At the DFT-r2SCAN level, a Ga atom (bonded to 5 O; 2.59 Å from the defect) at interstitial H (charge -1; as a hydroxyl; nearest metals Ga at 2.5 Å, Ga at 2.5 Å, Ga at 2.6 Å, Ga at 2.6 Å and Ga at 3.0 Å) in In-Ga-O in the amorphous phase (In:Ga at. ratio 1:5) (remark: such values missed their lab check; a learned potential made the glass; metals trap two of the electrons, and in HSE06 such forms are almost never as stable as charge +1) shows a ⁷¹Ga quadrupole coupling C_Q (eQV_zz/h) of -16.6 MHz and an EFG tensor asymmetry of 0.44.
At the HSE06 on r2SCAN geometries level, a Ga atom (bonded to 4 O; 3.14 Å from the defect) at interstitial H (charge -1; as a hydroxyl; nearest metals Zn at 2.3 Å, Ga at 2.5 Å, Ga at 3.1 Å, Zn at 3.4 Å and Ga at 3.4 Å) in amorphous Ga-Zn oxide (Ga:Zn = 2:1) (remark: such values missed their lab check; a learned potential made the glass; metals trap two of the electrons) shows a ⁷¹Ga quadrupole coupling C_Q (eQV_zz/h) of -19.7 MHz.
According to LAK on r2SCAN geometries, a Ga atom (bonded to 4 O; 3.73 Å from the defect) at an O vacancy (charge +2; the missing O was bonded to 2 Ga and 1 Zn; nearest metals Ga at 2.0 Å, Ga at 2.1 Å, Zn at 2.5 Å, Ga at 3.6 Å and Zn at 3.7 Å) in Ga-Zn-O in the amorphous phase (Ga:Zn at. ratio 5:1) (remark: such values missed their lab check; a learned potential made the glass) has a ⁷¹Ga quadrupole coupling C_Q (eQV_zz/h) of -19.4 MHz.
According to HSE06 on r2SCAN geometries, a Ga atom (bonded to 4 O; to 6 O without the defect; 3.99 Å from the defect) at interstitial H (charge -1; as a hydroxyl; nearest metals Ga at 2.5 Å, In at 2.7 Å, In at 2.8 Å, In at 3.2 Å and Ga at 3.2 Å) in amorphous mixed oxide of indium, gallium and zinc in the atomic proportions 1:4:1 (remark: such values missed their lab check; a learned potential made the glass; metals trap two of the electrons, and in HSE06 such forms are almost never as stable as charge +1) has a ⁷¹Ga quadrupole coupling C_Q (eQV_zz/h) of 26.0 MHz.
According to DFT-r2SCAN, a Ga atom (bonded to 4 O; 3.55 Å from the defect) at interstitial H (charge -1; as H on metal; nearest metals Ga at 1.6 Å, Ga at 2.0 Å, Ga at 3.1 Å, Ga at 3.6 Å and Ga at 3.6 Å) in Ga$_2$O$_3$ in the amorphous state (remark: such values missed their lab check; a learned potential made the glass; usually not the lowest form at this charge; the sign means little, as η is near 1) has a ⁷¹Ga quadrupole coupling C_Q (eQV_zz/h) of -22.4 MHz and an EFG tensor asymmetry of 0.94.